First-principles data

At the r2SCAN level, the (010) surface plane of ScAlGe in Cmcm, no. 63 (terminated by a half-occupied layer of Al over Ge) shows a direction-averaged surface stress (tensile positive) of 0.6 N/m.
At the r2SCAN+rVV10 level, the (001) surface plane of TlI in Cmcm, no. 63 (terminated by TlI over TlI) shows a direction-averaged surface stress (tensile positive) of 0.3 N/m.
At the r2SCAN level, the (001) surface plane of Li$_{8}$Bi$_{2}$PdO$_{10}$ in C2/m, no. 12 (terminated by Li over O) shows a direction-averaged surface stress (tensile positive) of -0.1 N/m.
According to r2SCAN, the (010) surface of SrZr(PO4)2 in P-1 (ending in Sr over O) has a direction-averaged surface stress (tensile positive) of -0.4 N/m.
According to r2SCAN, the (011) surface of YSc5In6 in Immm (ending in half a plane of Y over In) has a direction-averaged surface stress (tensile positive) of 0.7 N/m.
At the r2SCAN level, the (100) surface plane of YbSe$_{2}$ in P4/nmm, no. 129 (terminated by YbSe$_{2}$ over YbSe$_{2}$) shows a direction-averaged surface stress (tensile positive) of 0.7 N/m.
At the r2SCAN level, the (10-11) surface of TiNbC2 in R-3m (ending in half a plane of Ti over C) shows a direction-averaged surface stress (tensile positive) of 0.1 N/m.
According to r2SCAN+rVV10, the (001) surface plane of ordered Sn$_{0.2}$Ge$_{0.8}$Te in Immm, no. 71 (terminated by a half-occupied layer of SnTe over Ge) has a direction-averaged surface stress (tensile positive) of 0.1 N/m.
At the r2SCAN+rVV10 level, the (10-11) surface of Ca5Sb3 in P63/mcm (ending in half a plane of Ca over Sb) shows a direction-averaged surface stress (tensile positive) of 0.1 N/m.
At the r2SCAN level, the (001) surface plane of Sr$_{2}$IrO$_{4}$ in I4/mmm, no. 139 (terminated by O over Sr) shows a direction-averaged surface stress (tensile positive) of 1.7 N/m.
According to r2SCAN, the (101) surface plane of DyCrO$_{4}$ in I4$_{1}$/amd, no. 141 (terminated by O over CrO and O) has a direction-averaged surface stress (tensile positive) of 0.5 N/m.
According to r2SCAN, the (10-11) surface plane of NiAs-type CrSb in P6$_{3}$/mmc, no. 194 (terminated by a half-occupied layer of Cr over Sb) has a direction-averaged surface stress (tensile positive) of 0.3 N/m.